HgTh2N2 (I4/mmm) was studied in r²SCAN, where its shear modulus equals 33 GPa and its Young's modulus equals 88 GPa.
The (10-12) face of PtSrSi (P-6m2, #187) was studied in r²SCAN, where its surface energy equals 0.98 J/m².
Al₂Zn₃Ba (Cmcm, #63) was studied in r²SCAN, where its density equals 5.23 g/cm³, its energy above competing phases equals 23 meV/atom, its cohesive energy equals 2.52 eV/atom and its states at Fermi level equals 0.28 per eV per atom.
Within r²SCAN, the (01-1) face of Ga₂Au₂Zn₃CdS₈ (P1, #1) is found to have a surface energy of 0.23 J/m².
MgZn3Se4 (I-42m) was studied in DD-r²SCANH with spin-orbit coupling, where its calculated band gap equals 3.08 eV.
Within r²SCAN+rVV10, the (010) face of Zn₆Rh (C2/c, #15) is found to have a surface energy of 1.30 J/m².
The (111) face of Al₄Au₈Y (I4/mmm, #139) was studied in r²SCAN, where its surface energy equals 1.04 J/m².
The (110) surface of ZnSnSb2 (I-42d) was studied in r²SCAN, where its ionization energy equals 4.70 eV.
Within r²SCAN, with independent particles, ScTi2N (Cmmm) is found to have a film's extinction coefficient k at 365 nm of 1.99 and a film's refractive index n at 365 nm of 2.11.
Within r²SCAN, Hf₂Ba₃O₇ (I4/mmm, #139) is found to have an electronic permittivity of 4.16, a lowest optical vibration at Γ of 64 cm⁻¹, a highest vibration at Γ, with the longitudinal shift of 687 cm⁻¹, a lowest polar vibration of 109 cm⁻¹ and a static birefringence of 1.22.
Within HSE, orthorhombic perovskite GaHoO₃ (remark: 4f levels left out) is found to have a calculated least direct gap of 5.81 eV.
Within r²SCAN+D4, AlSiSe (R-3m, #166) is found to have a shear modulus of 23 GPa and a Young's modulus of 57 GPa.
Within r²SCAN, dibarium nitride (R-3m, #166) is found to have a magnetic moment of 0.00 μB per atom.
Within r²SCAN, calcium nitride hydride (Fd-3m, #227) is found to have a formation energy of -0.94 eV per atom.
Within r²SCAN+DMFT at 600 K with a fixed double counting, paramagnetic, with an assumed rate for phonons, Zr2Co12P7 (P-6) is found to have a resistivity at 600 K by DMFT of 221 μΩ cm.
Within Boltzmann equation in the hybrid HSE06, double perovskite Ba2MnWO6 (Fm-3m) (temperature: 300) (remark: without scattering by spins) is found to have a mean lattice thermal conductivity at 300 K by the Boltzmann equation in HSE06 of 3.79 W/(m K), a lattice thermal conductivity in its worst direction at 300 K by the Boltzmann equation in HSE06 of 3.79 W/(m K) and a ratio of the best direction's lattice thermal conductivity to the worst's at 300 K by the Boltzmann equation in HSE06 of 1.00.
MgCaBaP₂ (Cmc2₁, #36) (temperature: 300, mass of: Ba, mass: 40.0) was studied in Boltzmann equation in r²SCAN, with Ba's mass set to 40, where its share of the lattice thermal conductivity that is tunnelling between modes at 300 K by the Boltzmann equation in r2SCAN, with one element's mass changed equals 4.99 %, its share of the heat-carrying phonons' scattering that is by four-phonon collisions at 300 K by the Boltzmann equation in r2SCAN, with one element's mass changed equals 5.4 %, its free path beyond which half of the heat is carried at 300 K by the Boltzmann equation in r2SCAN, with one element's mass changed equals 28.6 nm, its lattice thermal conductivity along a at 300 K by the Boltzmann equation in r2SCAN, with one element's mass changed equals 4.60 W/(m K), its lattice thermal conductivity along b at 300 K by the Boltzmann equation in r2SCAN, with one element's mass changed equals 2.65 W/(m K) and its lattice thermal conductivity along c at 300 K by the Boltzmann equation in r2SCAN, with one element's mass changed equals 3.18 W/(m K).
CrZrTe4 (P2/m) was studied in r²SCAN+rVV10, where its formation energy equals -0.68 eV per atom.
YSi3 (I4/mmm) was studied in r²SCAN, where its volume equals 17.7 Å³ per atom.
The (0001) face of In₆TeO₁₂ (R-3, #148) was studied in r²SCAN, where its ionization energy equals 7.16 eV.
FeCo3Ni3 (P63/m) was studied in r²SCAN, where its magnetic moment equals 1.45 μB per atom.
Ti₂GeO₆ (P-31m, #162) was studied in HSE, where its calculated least direct gap equals 3.55 eV.
Al₂MgTe₄ (I-4, #82) was studied in r²SCAN+rVV10, where its density equals 4.33 g/cm³, its energy above competing phases equals -19 meV/atom and its cohesive energy equals 3.45 eV/atom.
Within r²SCAN, AcMnO3 (Pm-3m) is found to have a largest atomic moment of 3.39 μB, a magnetisation of 0.75 T, a size of the spin polarisation at Fermi level of 100 % and a lead of parallel spins over the best other order of 31 meV per magnetic atom.